At the binary-encounter-Bethe (BEB) theory on Hartree-Fock orbitals with an ωB97M-V threshold level, gaseous HfMe2 (name: dimethylhafnium) (remark: not checked against measurements; Hartree-Fock's electronic state may differ from DFT's; the spin-orbit correction may lower a closed shell slightly too much) shows a maximum total electron ionization cross section σ_max of 12.1 Å² and an electron impact energy at maximum σ_ion of 60 eV.

According to rev-vdW-DF2, CH2 on Ru(0001) (remark: this method missed its lab check) has a formation energy relative to CH4(g) and H2(g) of 0.40 eV.

According to a collision-limit estimate on ωB97M(2)//PBE0-D3(BJ), the gas-phase reaction GaCl2(OSiH3) → GaCl2 + OSiH3 (remark: not checked against measurements) has a log10 of an upper bound on the high-pressure rate constant in s⁻¹ at 200 °C of -29.6, a log10 of an upper bound on the high-pressure rate constant in s⁻¹ at 300 °C of -21.2 and a log10 of an upper bound on the high-pressure rate constant in s⁻¹ at 400 °C of -15.3.

At the rev-vdW-DF2 level, IrCl(CO)3* + Si(CH3)3* → Ir(CO)3* + SiCl(CH3)3* on Ir(111) shows an Ir–Cl distance in the transition state, breaking bond of 3.42 Å, a Cl-Si bond length in the transition state (forming bond) of 2.56 Å, a magnitude of the TS imaginary frequency with the slab atoms held fixed of 144 cm-1, a q_ads(TS), net Bader charge of -0.19 e and a zero-point energy correction to the forward activation energy of -0.01 eV.

According to r2SCAN on HSE06 geometries, the carbon-hydrogen pair (C_O–H_i) in monoclinic ZrO2 (space group P21/c, #14) (charge 0, spin 1/2, on the O site with 3 Zr at a mean 2.09 Å, about C1 symmetry) (remark: this charge is never the stable one) has a total net spin on carbon atoms of 0.68 electrons, a total net spin on hydrogen atoms of 0.06 electrons, a total net spin on oxygen atoms of 0.18 electrons and a total net spin on zirconium atoms of 0.07 electrons.

At the harmonic transition-state theory on rev-vdW-DF2 level, the reaction Ti(CH3CH(CH3)O)2(NH)* → Ti(CH3CH(CH3)O)2N* + H* on N/Ti-terminated TiN(100) (remark: this method missed its lab check on barriers) shows a lg(k_fwd/s⁻¹) at 200 °C of 0.2, a lg(k_fwd/s⁻¹) at 300 °C of 2.2, a lg(k_fwd/s⁻¹) at 400 °C of 3.7 and a lg(k_rev/s⁻¹) at 300 °C, site-normalised, unit coverages of 8.4.

According to rev-vdW-DF2, Mo substituting for one Si atom at a depth of 1.9 Å in Co/Si-terminated CoSi2(110) has a h_Mo above the clean-surface top atomic plane of -1.80 Å, a displacement Δr of Mo from its nominal lattice site of 0.07 Å, a shortest d(Mo–Co) of 2.30 Å, a shortest d(Mo–Si) of 2.69 Å, a net charge on molybdenum (Bader partitioning) of 0.69 e and a Δr_max (host atoms) of 0.14 Å.

At the scalar-relativistic LDA level, a neutral Ba atom interacting with a neutral Ta atom in vacuum (lowest electronic state found, classical scattering by the repulsive part of the potential, by centre-of-mass energy) (remark: not checked against measurements) shows a momentum-transfer cross section at 100 eV of 5.72 Å², a momentum-transfer cross section at 300 eV of 3.72 Å², a momentum-transfer cross section at 1000 eV of 2.14 Å² and a momentum-transfer cross section at 3000 eV of 1.21 Å².

At the HSE06 level, substitutional antimony on the indium site (Sb_In) in GaInZnO4 (space group R3m, #160) (ordered model, charge +2) shows a minimum principal value of the onsite force-constant tensor Φii of the antimony atom of 27.0 eV/Å², an intermediate principal value of the onsite force-constant tensor Φii of the antimony atom of 38.1 eV/Å² and an on-site spring constant k_max of antimony in the direction of greatest stiffness of 38.8 eV/Å².

According to DD-r2SCAN, a native oxygen interstitial (O_i) in α-Al2O3 (net spin 1 μB at charge -1 and 0 μB at charge -2) (remark: one charge is never the lowest (negative U); such values missed their lab check) has an emission bandwidth at 0 K for electron capture by a center of charge -1 of 0.88 eV and a free-to-bound emission linewidth at 0 K (hole capture in charge state -2) of 0.80 eV.

At the r²SCAN level, a substitutional fluorine impurity (F_O) in amorphous In-Ga-Zn-O of composition In:Ga:Zn = 3:1:1 (charge +1, as a fluoride ion, with F bonded to In at 2.09 Å, In at 2.14 Å) (remark: a learned potential made the glass) shows a wavenumber of the highest harmonic normal mode of the defect in a frozen host of 431 cm-1 and a Bader effective charge of that F of -0.78 e.

At the detailed balance with unit sticking on rev-vdW-DF2 level, CH2CNH on Cu(111) (remark: this method missed its lab check on binding energies) shows a log10(k_des/s⁻¹) at 200 °C of 10.3, a log10(k_des/s⁻¹) at 300 °C of 11.6 and a log10(k_des/s⁻¹) at 400 °C of 12.5.

According to rev-vdW-DF2//r2SCAN+rVV10, RuCp2 adsorbed on amorphous SiO2 with 4.1 OH per nm² (coverage 0.69 per nm², intact) (remark: the same calculation in r2SCAN+rVV10 missed its lab check; one small patch, and a learned potential made the glass; the surface is metastable, as it has a lower form) has an E_ads (negative for stable adsorption) of -0.90 eV.

According to r2SCAN+rVV10, NH3 adsorbed on bare tetragonal SrTiO3(001), SrO-ended (coverage 0.83 per nm², intact) (remark: the real surface's reconstruction is left out) has an E_def,surf of 0.05 eV, an energy cost of distorting the adsorbate from its free geometry to its adsorbed geometry of 0.05 eV, an interaction energy between the deformed adsorbate and the deformed surface of -0.84 eV, a nonlocal dispersion contribution to the adsorption energy of -0.12 eV, a change in zero-point energy upon adsorption of 0.09 eV and a largest harmonic wavenumber of the adsorbed species of 3600 cm-1.

According to ωB97X-D3(BJ), gaseous pyrrole has a bond distance d(C–H) of 1.079 Å, a length of the shortest C-C bond of 1.371 Å, a longest C–C bond distance of 1.425 Å, a bond distance d(N–C) of 1.370 Å and a bond distance d(N–H) of 1.003 Å.

At the GGA-PBEsol level, the phosphorus-hydrogen pair (P_Se–H_i) in 2H-WSe2 (2H polytype, at the measured lattice, charge 0, C3v symmetry) shows a length of the defect's P-H bond of 1.429 Å.

According to r²SCAN, a Zn atom (bonded to 4 O; 3.02 Å from the defect) at interstitial H (charge -1; as a hydroxyl; nearest metals Zn at 2.5 Å, In at 2.6 Å, Zn at 2.6 Å, Zn at 2.9 Å and Zn at 3.0 Å) in amorphous indium gallium zinc oxide with an atomic ratio of In:Ga:Zn = 1:1:2 (remark: such values missed their lab check; a learned potential made the glass; it may ionize in a larger cell; metals trap two of the electrons, and in HSE06 such forms are almost never as stable as charge +1; includes a lasting rearrangement of the glass) has a zinc-67 quadrupolar coupling C_Q of 26.4 MHz and a quadrupolar asymmetry parameter ηQ of 0.33.

At the r2SCAN+rVV10 level, one Ne atom in amorphous Si36N22C28H54 (SiCN:H, [H] = 39 at.%) (at one cell's bottleneck, centred 2.17 Å from the nearest atom of the undisturbed glass, closest contact Ne to H 2.28 Å, at the transition state) (remark: the glass is a bond-switching model) shows a harmonic vibrational frequency of the guest's highest mode with the glass atoms frozen of 140 cm-1 and a rigid-host harmonic frequency ω of guest mode 2 (in descending order of frequency) of 100 cm-1.

At the r2SCAN-D4//ωB97X-D3(BJ) level, the gas-phase dissociative electron attachment e⁻ + ZnCl(NMe2) → ZnCl + NMe2⁻ (remark: not checked against measurements) shows a reaction threshold energy from thermochemistry at 0 K of 2.21 eV.

At the r²SCAN level, an O atom (bonded to 1 In and 2 Ga; 3.30 Å from the defect) at an O vacancy holding two H (charge +2; as one H on metal and a hydroxyl; the missing O was bonded to 4 In; nearest metals In at 2.1 Å, In at 2.2 Å, In at 2.3 Å, In at 2.6 Å and In at 3.6 Å) in amorphous In-Ga oxide (In:Ga = 2:1) (remark: such values missed their lab check; a learned potential made the glass) shows a ¹⁷O NMR quadrupolar coupling parameter C_Q of 4.83 MHz and a quadrupolar asymmetry parameter ηQ of 0.26.

According to r2SCAN+rVV10, tetragonal (P42/nmc) HfO2 co-doped with Al on 6.25% and Y on 6.25% of the cation sites, with compensating vacancies on 3.12% of the O sites (stress-free, one quasi-random Hf28Al2Y2O62 cell) (remark: not checked against measurements; the tetragonal cell is distorted, and is tetragonal only on average) has a Hill average of the bulk modulus, KH of 215 GPa and a modulus of rigidity (Hill average) of 75 GPa.

According to HSE06 ΔSCF on r2SCAN geometries, an O atom (of a hydroxyl; neighbours In at 2.13 Å (which has 6 O), In at 2.15 Å (4 O), In at 2.31 Å (5 O); H at 0.992 Å; 0.99 Å from the defect) at interstitial H (charge -1; as a hydroxyl; nearest metals Ga at 2.4 Å, In at 2.4 Å, In at 2.7 Å, Ga at 2.9 Å and In at 2.9 Å) in amorphous indium gallium zinc oxide with an atomic ratio of In:Ga:Zn = 5:1:3 (remark: a learned potential made the glass; the structure isn't a minimum in HSE06; metals trap two of the electrons, and in HSE06 such forms are almost never as stable as charge +1; includes a lasting rearrangement of the glass; without the cell's charged background, about 0.2 eV higher per unit of positive charge) has a core-electron binding energy shift ΔCEBE of O 1s from the O mean in the defect-free film of 1.60 eV.

According to PBE0-D3(BJ)//ωB97X-D3(BJ), gaseous InMe3 (name: trimethylindium (TMIn)) (remark: not checked against measurements) has a vertical ionization energy of 8.84 eV, an adiabatic ionisation potential (AIP) of 7.90 eV, an AEA of 0.24 eV and a vertical detachment energy (VDE) of the anion of 0.96 eV.

At the r2SCAN+rVV10 + transition-state theory with a kT/h prefactor level, an O vacancy near the interface of amorphous Al2O3 on amorphous InGaZnO4 (1.4 Å into the amorphous Al2O3 from interface 2, total charge 0, reaction: the O vacancy + H2 → 2 H on its cations) (remark: one path at one site in one model; not checked against measurements) shows a log10 of the zero-point-energy-corrected forward reaction frequency in Hz (s⁻¹) at 125 °C of -2.7, a log10 of the zero-point-energy-corrected forward reaction frequency in Hz (s⁻¹) at 400 °C of 3.9, a log10(k_reverse [s⁻¹]) at 125 °C, incl. ZPE of -10.9 and a log10(k_reverse [s⁻¹]) at 400 °C, incl. ZPE of -0.9.

At the RPBE level, W substituting for Ru at the Σ5 (310)[001] symmetric tilt grain boundary in CsCl-type RuAl (one solute atom per 0.84 nm²) (remark: not checked against measurements) shows a ΔW_sep per solute atom (Rice-Wang), solute at the most stable site of either fracture surface, negative for embrittlement of -0.08 eV.

According to ωB97M-V//PBE0-D3(BJ), the gas-phase reaction InH2Cl → InH + HCl (remark: not checked against measurements) has a ΔH‡_298K for a single step of 192.9 kJ/mol, a Δ‡G (one step, 298 K, 1 bar) of 191 kJ/mol, a Δ‡G (one step, 500 K, 1 bar) of 189 kJ/mol and a Δ‡G (one step, 700 K, 1 bar) of 189 kJ/mol.

According to r2SCAN+rVV10//rev-vdW-DF2, C adlayer on the Ni(111) surface (0.85 nm² cell) (remark: not checked against measurements) has an average formation energy per adsorbed species at 1.2 per square nanometre, relative to CH4 and H2 in the gas phase of 1.95 eV and an average formation energy per adsorbed species at 4.7 per square nanometre, relative to CH4 and H2 in the gas phase of 1.93 eV.

According to RPBE//rev-vdW-DF2, the elementary step P2_ads → 2 P_ads at the Si-terminated Mo3Si(110) surface (remark: not checked against measurements; a bond is so stretched that an adsorbate may be little more than its pieces) has a reaction energy E_rxn, non-interacting separate adsorbates of -0.25 eV.

At the ωB97M-V//ωB97X-D3(BJ) level, the encounter complex of GeH4 and GeH2 preceding the gas-phase insertion that yields GeH3GeH3 (singlet) (remark: not checked against measurements) shows an enthalpy relative to the separated reactants at 298 K of -31.9 kJ/mol.

According to r2SCAN+rVV10, Gd-doped tetragonal (P42/nmc) ZrO2 with Gd on 6.25% of cation sites and compensating vacancies on 1.56% of O sites (clamped to the polar phase's (001) plane at -2% biaxial strain, in its own lowest orientation, one quasi-random Zr30Gd2O63 cell) (remark: this method missed its lab check) has a total energy difference with respect to the Pca2_1 ferroelectric film of -15.3 meV per formula unit.

At the transition-state theory on ωB97M-V//r2SCAN+rVV10 level, the reaction Hf(NMe2)4 → HfC8H24N4(H)* (in which the surface's O-H bond parts, with what it took from the surface in brackets; Hf(NMe2)4 = tetrakis(dimethylamido)hafnium) on a-Si2N2O (NH2: 1.7 nm⁻², OH: 3.4 nm⁻², NH: 3.4 nm⁻²) (1.18 nm² cell, gas at 10 Pa) (remark: r2SCAN+rVV10 missed its lab check on sticking probabilities; crowded by its periodic images; from a constrained structure, not a true saddle; its edge-sharing tetrahedra may be unusually reactive; one patch of a glass that a learned potential made; the adsorbed molecule has a nearly broken bond; the slab has a lower form; with estimated vibrations) shows a log10 of the forward rate constant from the adsorbed state (s⁻¹) at 250 °C of 11.1.

According to ωB97M-V//ωB97X-D3(BJ), the gas-phase dissociative ionization e⁻ + Mo(PhEt)(CO)2 → Mo(CO)2⁺ + PhEt + 2 e⁻ (PhEt: ethylbenzene) (remark: not checked against measurements; far from the other functionals) has a reaction threshold energy from thermochemistry at 0 K of 9.70 eV.